In2Si2S3O3 (P1, no. 1) (ε_[001] = -1%, uniaxial) was studied in PET-MAD-S 1.6 (machine-learned potential), where its min. optical phonon freq. at Γ (imag. as negative) equals 61.56 cm-1.
AgCu2Al (Pmm2, no. 25) was studied in PBEsol, where its min. optical phonon freq. at Γ (imag. as negative) equals 117.2 cm-1.
FeNi4 (Immm, no. 71) (under biaxial strain of +1.5% in the (100) plane) was studied in EAM (force field), where its min. optical phonon freq. at Γ (imag. as negative) equals 104.9 cm-1.
Within PBEsol, Cu2TlGaS4 (I-4, no. 82) is found to have a min. optical phonon freq. at Γ (imag. as negative) of 66.25 cm-1.
Li2CdI4 (Cmmm, no. 65) was studied in r2SCAN, where its min. optical phonon freq. at Γ (imag. as negative) equals 44.02 cm-1, its average high-frequency dielectric constant equals 4.168 and its static refractive index n(0) averaged over directions equals 2.042.
Sn2PtS2Se4 (P3m1, no. 156) was studied in r2SCAN+rVV10, where its min. optical phonon freq. at Γ (imag. as negative) equals 21.11 cm-1.
Mg2Cd2Hg2TeS5 (C2, no. 5) (+3% strain along [010], no Poisson relaxation) was studied in r2SCAN, where its min. optical phonon freq. at Γ (imag. as negative) equals 19.33 cm-1.
Within r2SCAN, Ga4AlAs3Sb2 (R3m) (-2.4% biaxial strain in the (10-10) plane) is found to have a min. optical phonon freq. at Γ (imag. as negative) of 36.76 cm-1.
MgCdZn3O5 (Imm2, no. 44) was studied in r2SCAN, where its min. optical phonon freq. at Γ (imag. as negative) equals 59.40 cm-1, its directionally averaged lattice thermal conductivity κL at 300 K equals 17.13 W/m-K and its Tr(κL)/3 at 300 K with zero isotopic mass variance equals 18.27 W/m-K.
Within r2SCAN, ZrIr2Ga (I4/mmm, no. 139) (at the lattice parameters of TiIr2Ga) is found to have a min. optical phonon freq. at Γ (imag. as negative) of 151.9 cm-1, a phonon resistivity ρph perpendicular to c at T = 300 K of 40.09 uOhm cm, a ρc (phonon-limited, 300 K) of 3.983 uOhm cm, an electron-phonon coupling parameter of 0.236 and an electron mean free path at 300 K of 17.75 nm.
Sn3SiGe4 (Pmm2) was studied in r2SCAN, where its min. optical phonon freq. at Γ (imag. as negative) equals 42.91 cm-1.
Pb3TeO4I2 (Amm2, no. 38) was studied in r2SCAN, where its min. optical phonon freq. at Γ (imag. as negative) equals 40.39 cm-1, its average high-frequency dielectric constant equals 6.109 and its static refractive index n(0) averaged over directions equals 2.472.
Within PBEsol, LaNiPtGa (R3m, no. 160) is found to have a min. optical phonon freq. at Γ (imag. as negative) of 84.80 cm-1.
Within PBEsol, Cd2Be2S3Se (Amm2, no. 38) (P = 5 GPa) is found to have a min. optical phonon freq. at Γ (imag. as negative) of 41.29 cm-1, an average high-frequency dielectric constant of 6.347 and a static refractive index n(0) averaged over directions of 2.519.
Cd2Al2Se5 (P-3m1) was studied in r2SCAN+D3(BJ), where its min. optical phonon freq. at Γ (imag. as negative) equals 34.88 cm-1.
Within HSE06, AgCd2GaTe4 (I-42m, no. 121) (under biaxial strain of -0.5% in the (001) plane) is found to have a min. optical phonon freq. at Γ (imag. as negative) of 35.16 cm-1.
TiNb2Pt (P4_2/mmc, no. 131) was studied in PET-OMat-S (machine-learned potential), where its min. optical phonon freq. at Γ (imag. as negative) equals 100.9 cm-1.
Within PET-OMat-S+D3(BJ) (machine-learned potential), Zn5S2SeTe2 (I-4m2, no. 119) is found to have a min. optical phonon freq. at Γ (imag. as negative) of 42.28 cm-1, a directionally averaged lattice thermal conductivity κL at 300 K of 8.121 W/m-K, a κL (⊥ c, 300 K) of 9.575 W/m-K and a Tr(κL)/3 at 300 K with zero isotopic mass variance of 8.367 W/m-K.
Within HSE06, In2BiSe (R-3m, no. 166) is found to have a min. optical phonon freq. at Γ (imag. as negative) of 67.06 cm-1.
CdHg2Zn2Se5 (R3m, no. 160) ((0001) biaxial strain, ε∥ = +3.6%, ε⊥ = 0) was studied in PET-OMAD-S (machine-learned potential), where its min. optical phonon freq. at Γ (imag. as negative) equals 20.56 cm-1.
BeLi2SnS4 (I-4, no. 82) was studied in PBEsol, where its min. optical phonon freq. at Γ (imag. as negative) equals 116.4 cm-1, its average high-frequency dielectric constant equals 5.297, its static refractive index n(0) averaged over directions equals 2.302 and its optical birefringence (extraordinary minus ordinary) equals 0.095.
Within LDA, InGaTe2 (P3m1, no. 156) (under biaxial strain of +2.4% in the (0001) plane) is found to have a min. optical phonon freq. at Γ (imag. as negative) of 18.84 cm-1.
Within HSE06, BaCaAu2Ag2 (P-3m1, no. 164) (P = 2 GPa) is found to have a min. optical phonon freq. at Γ (imag. as negative) of 47.78 cm-1.
Within PBEsol, Ag3Ga (Pm-3m) (+0.8% biaxial strain in the (111) plane) is found to have a min. optical phonon freq. at Γ (imag. as negative) of 87.42 cm-1.